Computed values

| Formula | Space group | Case | Functional | Remark | Result |
|---|---|---|---|---|---|
| La3Nb8O24 | #12 | (1 0 0) slab, top layer half a plane of O, then O | r2SCAN meta-GGA | - | work function φ 4.76 eV |
| BaSi7N10 | #7 | silicon self-interstitial (Si_i) | HSE06 hybrid DFT | - | E(2+/1+) - E_VBM 2.72 eV; E_CBM - E(2+/1+) 2.55 eV; E(1+/0) - E_VBM 3.36 eV; E_CBM - E(1+/0) 1.91 eV; E(0/2-) - E_VBM 4.15 eV; E_CBM - E(0/2-) 1.13 eV |
| Cs3NpO2Cl4 | #15 | (1 0 0) slab, top layer half a plane of Cs, then Cl, from the bulk band edges | HSE06 hybrid DFT | - | electron affinity (EA) 1.11 eV |
| Li2ScIO6 | #146 | oxygen vacancy defect (VO), 9b site (0.05, 0.68, 0.29) | r2SCAN with HSE06 band edges | further charges may be stable | photoluminescence linewidth at 300 K for recombination of a conduction-band electron with the defect in charge state +1 0.74 eV |
| BaMnBiF | #129 | (1 0 1) slab, top layer Ba, then MnF, from the bulk band edges | r2SCAN+rVV10 | - | ionisation energy 2.70 eV |
| inverse perovskite Ti3AlN | - | Mo in dilute solid solution | r2SCAN meta-GGA | it replaces Al | ΔH_soln (at solute saturation) 0.28 eV; solute-induced volume change 0.6 Å³ per solute atom |
| zinc-blende indium phosphide | #216 | germanium replacing indium (GeIn) | DD-RSH-CAM | - | E_CBM - E(1+/0) 0.00 eV |
| 3R-niobium diselenide | #160 | Ta in dilute solid solution | r2SCAN+rVV10 | it replaces Nb | ΔH_soln (at solute saturation) 0.02 eV; solute-induced volume change 0.3 Å³ per solute atom; magnetic moment of the solute atom 0.4 μ_B |
| vanadium | #229 | vanadium diffusion via vacancies, path: the easiest | r2SCAN on a learned potential's paths | - | migration barrier E_m 0.57 eV |
| gallium niobate | #12 | fluorine replacing oxygen (FO), Wyck. 4i, x/a = 0.14, y/b = 0, z/c = 0.02 | r2SCAN with HSE06 band edges | further charges may be stable | unpaired electron count at charge +1 0.00; unpaired electron count at charge 0 1 |
| CaCr2O4 | Pnma | (100) surface, ending in Ca over O | r2SCAN+U | - | offset of occupied surface levels above the VB edge 0.71 eV; bulk CBM minus lowest unoccupied surface-state energy 1.04 eV; mean of the two principal surface stresses (tension positive) -1.0 N/m |
| SrRuO4 | #88 | (1 1 2) slab, top layer O, then O | r2SCAN meta-GGA | - | magnetic moment within the atomic spheres of the uppermost Ru atoms 0.76 μ_B |
| NaLuP2S6 | #2 | (1 0 1) slab, top layer S, then S and S, from the bulk band edges | HSE06 hybrid DFT | - | electron affinity (EA) 3.08 eV |
| CsAgO | #139 | silver self-interstitial (Ag_i), in the growth regime where the defect forms most readily | r2SCAN+rVV10 with HSE06 band edges | - | formation energy for E_F in the middle of the band gap 1.70 eV |
| BaHf2O5 | C2/m | self-trapped electron | r2SCAN meta-GGA | - | self-trapping energy E_ST 0.37 eV; level depth from the CBM (E_CBM − E) 1.43 eV; strain energy of the distorted lattice 1.06 eV |
| SrCu2GeS4 | #154 | copper-on-strontium antisite (CuSr), in the growth regime where the defect forms most readily | r2SCAN with HSE06 band edges | further charges may be stable | E_form at the VBM (q = 0) 2.46 eV; E_form at the VBM (q = -1) 2.49 eV; E_form at the VBM (q = -3) 6.47 eV |
| MnGa2F6 | #15 | (0 1 0) slab, top layer 2 F, then 2 F, from the bulk band edges | r2SCAN+U | - | electron affinity (EA) 4.18 eV |
| La2Mo3O12 | P-421m | (001) surface, ending in O over Mo | r2SCAN meta-GGA | - | out-of-plane displacement of outer oxygen atoms (positive away from the slab centre) -0.03 Å |
| Ba3Sn2O7 | I4/mmm | self-trapped hole | r2SCAN meta-GGA | - | self-trapping energy E_ST 0.39 eV; height of the level above the top of the valence band 1.25 eV; strain energy of the distorted lattice 0.86 eV; hopping barrier 0.12 eV |
| baddeleyite (zirconium dioxide) | - | carbon-lanthanum pair (CO–LaZr) | PBE0 | the host may rearrange around C_O(+4) | E_bind (C_O^{4+} + La_Zr^{1-} -> (C_O-La_Zr)^{3+}, positive if bound) 1.38 eV |
| zinc selenide | - | interstitial lanthanum (La_i) diffusion, zinc-blende, +3 charge state | HSE06 hybrid DFT | this method missed its lab check | 3D migration barrier 0.55 eV |
| C | - | V migration by the interstitial mechanism, diamond-cubic, charge +1 | r2SCAN meta-GGA | - | 3D migration barrier 3.09 eV |
| Cu5Cr2O10 | #2 | (0 0 1) slab, top layer O, then O and Cu | r2SCAN meta-GGA | - | magnetic moment within the atomic spheres of the uppermost Cu atoms 0.23 μ_B |
| sodium tetrasulfide | #122 | (0 0 1) slab, top layer 2 S, then Na, 2 S and 2 Na, from the bulk band edges | r2SCAN meta-GGA | - | ionisation energy 5.64 eV |
| BiUSe4 | #12 | - | r2SCAN+rVV10 | - | d_NN(U–Se) 2.72 Å; d_NN(Bi–Se) 2.92 Å |
| Cd4Te3Se | Pmm2 | Te on Cd's site, site 1a at 0 0 0 | r2SCAN+rVV10 with HSE06 band edges | further charges may be stable | unpaired electron count at charge +2 0.00; unpaired electron count at charge +1 1; unpaired electron count at charge 0 0.00; unpaired electron count at charge -2 0.00 |
| Zr3N | Cmme | (100) surface, ending in Zr3N over Zr3N | r2SCAN meta-GGA | - | surface energy γ 1.65 J m-2 |
| tetragonal scheelite BVO | - | hydrogen interstitial (H_i) | r2SCAN with HSE06 band edges | - | emission linewidth at 300 K for hole capture by the 0 charge state 0.63 eV |
| Bi3SbS6 | #11 | (1 0 -1) slab, top layer S, then Bi, from the bulk band edges | r2SCAN+rVV10 | - | ionisation energy 5.67 eV |
| Bi10Mo3O24 | C2 | interstitial H | r2SCAN with HSE06 band edges | - | unpaired electron count at charge +1 0.00; unpaired electron count at charge 0 1; unpaired electron count at charge -1 0.00 |
| Cs2RbGe2Br7 | #12 | barium replacing cesium (BaCs) | r2SCAN+rVV10 with HSE06 band edges | further charges may be stable | 0–0 transition energy for hole capture starting from charge state 0 1.43 eV; d_FC (hole capture, initial charge state 0) 1.49 eV; average phonon energy for hole capture in charge state 0 8 meV; lower bound on the Huang–Rhys factor S for hole capture in charge state 0 189.3; classical barrier for nonradiative hole capture in charge state 0 0.00 eV |
| YSbI6 | #5 | - | HSE06 hybrid DFT | - | calculated monolayer band gap 3.44 eV |